clean Ru(0001) surface, surface Ru atom (bonded to H and 9 Ru, and to Al of the adsorbate; level with the adsorbate-free surface's top heavy atom) beside reacted AlHMe2 (split into CH4Al (on Ru) and CH3 (on Ru)), surface coverage 0.99 nm⁻² by RPBE ΔSCF on r2SCAN+rVV10 geometries (remark: its lab check passed, but had no case like this; other products may be lower) => Ru 3d5/2 binding energy (referenced to the Fermi level, calibrated to one measured line) 279.77 eV, Ru 3d5/2 binding energy shift relative to the substrate peak -0.23 eV